{"formula": "rutile germania", "sg": "No. 136", "case": "arsenic interstitial", "xc": "DD-RSH-CAM", "remark": "the guest may have taken a host atom's site", "distance from the As atom to its nearest neighbour, O (charge +5) [Å]": 1.76}
{"formula": "wurtzite beryllia", "case": "arsenic substitutional on beryllium", "xc": "DD-RSH-CAM", "distance from the As atom to its nearest neighbour, O (charge -1) [Å]": 1.97, "displacement of the As atom from the lattice site (charge -1) [Å]": 0.40, "distance from the As atom to its nearest neighbour, O (charge -3) [Å]": 1.95, "displacement of the As atom from the lattice site (charge -3) [Å]": 0.79, "distance from the As atom to its nearest neighbour, Be (charge -5) [Å]": 2.16, "displacement of the As atom from the lattice site (charge -5) [Å]": 0.36}
{"formula": "tetragonal perovskite BTO", "case": "arsenic substitutional on oxygen, site 1b, first coordination shell 2 × Ti, average site–Ti distance 2.05 Å", "xc": "r2SCAN", "remark": "the perfect host is probably unstable at 0 K; this charge state isn't settled", "distance from the As atom to its nearest neighbour, O (charge +1) [Å]": 1.95, "displacement of the As atom from the lattice site (charge +1) [Å]": 0.18}
{"formula": "tetragonal zirconium dioxide", "case": "arsenic interstitial", "xc": "DD-RSH-CAM", "remark": "this charge state isn't settled", "distance from the As atom to its nearest neighbour, O (charge +5) [Å]": 1.77, "distance from the As atom to its nearest neighbour, O (charge +3) [Å]": 1.74, "distance from the As atom to its nearest neighbour, O (charge -1) [Å]": 1.85, "distance from the As atom to its nearest neighbour, O (charge -2) [Å]": 2.38, "distance from the As atom to its nearest neighbour, Zr (charge -3) [Å]": 2.59}
{"formula": "α-aluminum oxide", "case": "arsenic substitutional on aluminum", "xc": "HSE06", "distance from the As atom to its nearest neighbour, O (charge -2) [Å]": 1.99, "displacement of the As atom from the lattice site (charge -2) [Å]": 0.80, "distance from the As atom to its nearest neighbour, O (charge -4) [Å]": 1.88, "displacement of the As atom from the lattice site (charge -4) [Å]": 1.13}
{"formula": "monoclinic hafnia", "case": "arsenic interstitial", "xc": "r2SCAN", "distance from the As atom to its nearest neighbour, O (charge +5) [Å]": 1.76, "distance from the As atom to its nearest neighbour, O (charge +3) [Å]": 1.75, "distance from the As atom to its nearest neighbour, O (charge -1) [Å]": 1.93, "distance from the As atom to its nearest neighbour, Hf (charge -3) [Å]": 2.47}
{"formula": "cubic scandia", "case": "arsenic substitutional on oxygen", "xc": "r2SCAN", "distance from the As atom to its nearest neighbour, O (charge +5) [Å]": 1.75, "displacement of the As atom from the lattice site (charge +5) [Å]": 1.63, "distance from the As atom to its nearest neighbour, O (charge +4) [Å]": 1.78, "displacement of the As atom from the lattice site (charge +4) [Å]": 1.73, "distance from the As atom to its nearest neighbour, O (charge +3) [Å]": 1.84, "displacement of the As atom from the lattice site (charge +3) [Å]": 1.72}
{"formula": "cubic Y2O3", "sg": "Ia-3", "case": "As on O's site", "xc": "DD-RSH-CAM", "distance from the As atom to its nearest neighbour, O (charge +5) [Å]": 1.73, "displacement of the As atom from the lattice site (charge +5) [Å]": 2.24, "distance from the As atom to its nearest neighbour, O (charge +3) [Å]": 1.80, "displacement of the As atom from the lattice site (charge +3) [Å]": 2.22, "distance from the As atom to its nearest neighbour, O (charge +1) [Å]": 1.87, "displacement of the As atom from the lattice site (charge +1) [Å]": 1.41}
{"formula": "cubic SrTiO3", "sg": "Pm-3m", "case": "As on Ti's site", "xc": "r2SCAN", "distance from the As atom to its nearest neighbour, O (charge +1) [Å]": 1.85, "displacement of the As atom from the lattice site (charge +1) [Å]": 0.00}
{"formula": "HZO", "sg": "No. 2", "case": "arsenic substitutional on oxygen, ordered alloy, Wyckoff position 2i with 1 Hf, 2 Zr and 1 O neighbors at an average distance of 2.20 Å", "xc": "r2SCAN", "distance from the As atom to its nearest neighbour, O (charge +5) [Å]": 1.78, "displacement of the As atom from the lattice site (charge +5) [Å]": 1.90, "distance from the As atom to its nearest neighbour, O (charge +3) [Å]": 1.83, "displacement of the As atom from the lattice site (charge +3) [Å]": 1.33, "distance from the As atom to its nearest neighbour, O (charge +1) [Å]": 2.00, "displacement of the As atom from the lattice site (charge +1) [Å]": 1.35}
{"formula": "zircon-type hafnium orthosilicate", "case": "arsenic substitutional on silicon", "xc": "r2SCAN", "remark": "this charge state isn't settled", "distance from the As atom to its nearest neighbour, O (charge -3) [Å]": 1.88, "displacement of the As atom from the lattice site (charge -3) [Å]": 0.89}
{"formula": "trigonal yttrium oxyfluoride", "case": "arsenic substitutional on fluorine", "xc": "r2SCAN", "distance from the As atom to its nearest neighbour, O (charge +4) [Å]": 1.79, "displacement of the As atom from the lattice site (charge +4) [Å]": 0.39, "distance from the As atom to its nearest neighbour, O (charge +2) [Å]": 1.88, "displacement of the As atom from the lattice site (charge +2) [Å]": 0.38, "distance from the As atom to its nearest neighbour, O (charge +1) [Å]": 2.01, "displacement of the As atom from the lattice site (charge +1) [Å]": 1.89}
{"formula": "Y3Al5O12 garnet", "case": "arsenic substitutional on yttrium", "xc": "DD-RSH-CAM", "distance from the As atom to its nearest neighbour, O (charge +2) [Å]": 1.84, "displacement of the As atom from the lattice site (charge +2) [Å]": 0.67, "distance from the As atom to its nearest neighbour, O (charge 0) [Å]": 1.85, "displacement of the As atom from the lattice site (charge 0) [Å]": 0.64}
{"formula": "anatase (titania)", "case": "arsenic substitutional on oxygen", "xc": "DD-RSH-CAM", "remark": "this charge state isn't settled", "distance from the As atom to its nearest neighbour, O (charge +7) [Å]": 1.71, "displacement of the As atom from the lattice site (charge +7) [Å]": 1.87, "distance from the As atom to its nearest neighbour, O (charge +5) [Å]": 1.77, "displacement of the As atom from the lattice site (charge +5) [Å]": 2.16, "distance from the As atom to its nearest neighbour, Ti (charge -1) [Å]": 2.33, "displacement of the As atom from the lattice site (charge -1) [Å]": 0.81}
{"formula": "fluorite cerium dioxide", "case": "arsenic substitutional on cerium", "xc": "HSE06", "remark": "this charge state isn't settled", "distance from the As atom to its nearest neighbour, O (charge +1) [Å]": 1.72, "displacement of the As atom from the lattice site (charge +1) [Å]": 0.00, "distance from the As atom to its nearest neighbour, O (charge 0) [Å]": 1.72, "displacement of the As atom from the lattice site (charge 0) [Å]": 0.00, "distance from the As atom to its nearest neighbour, O (charge -1) [Å]": 1.95, "displacement of the As atom from the lattice site (charge -1) [Å]": 0.58}
{"formula": "zirconium orthosilicate", "sg": "No. 141", "case": "arsenic substitutional on zirconium", "xc": "HSE06", "distance from the As atom to its nearest neighbour, O (charge +1) [Å]": 1.85, "displacement of the As atom from the lattice site (charge +1) [Å]": 0.41, "distance from the As atom to its nearest neighbour, O (charge -1) [Å]": 1.96, "displacement of the As atom from the lattice site (charge -1) [Å]": 0.28}
{"formula": "wurtzite ZnO", "sg": "P63mc", "case": "interstitial As", "xc": "HSE06", "distance from the As atom to its nearest neighbour, O (charge +3) [Å]": 1.78, "distance from the As atom to its nearest neighbour, O (charge +1) [Å]": 1.86, "distance from the As atom to its nearest neighbour, O (charge 0) [Å]": 1.78}
{"formula": "α-tellurium dioxide", "sg": "No. 92", "case": "arsenic substitutional on tellurium", "xc": "HSE06", "distance from the As atom to its nearest neighbour, O (charge +1) [Å]": 1.66, "displacement of the As atom from the lattice site (charge +1) [Å]": 0.48, "distance from the As atom to its nearest neighbour, O (charge -1) [Å]": 1.77, "displacement of the As atom from the lattice site (charge -1) [Å]": 0.13}
{"formula": "B-niobium(V) oxide", "case": "arsenic substitutional on niobium", "xc": "HSE06", "distance from the As atom to its nearest neighbour, O (charge +4) [Å]": 1.71, "displacement of the As atom from the lattice site (charge +4) [Å]": 0.38, "distance from the As atom to its nearest neighbour, O (charge 0) [Å]": 1.75, "displacement of the As atom from the lattice site (charge 0) [Å]": 0.17, "distance from the As atom to its nearest neighbour, O (charge -2) [Å]": 1.75, "displacement of the As atom from the lattice site (charge -2) [Å]": 0.27}
{"formula": "tetragonal PTO", "sg": "No. 99", "case": "arsenic substitutional on lead", "xc": "HSE06", "distance from the As atom to its nearest neighbour, O (charge +1) [Å]": 1.93, "displacement of the As atom from the lattice site (charge +1) [Å]": 0.64, "distance from the As atom to its nearest neighbour, O (charge 0) [Å]": 1.92, "displacement of the As atom from the lattice site (charge 0) [Å]": 0.64}
{"formula": "B-tantala", "sg": "No. 15", "case": "arsenic interstitial", "xc": "r2SCAN", "distance from the As atom to its nearest neighbour, O (charge +5) [Å]": 1.79, "distance from the As atom to its nearest neighbour, O (charge +3) [Å]": 1.90, "distance from the As atom to its nearest neighbour, O (charge -1) [Å]": 2.02}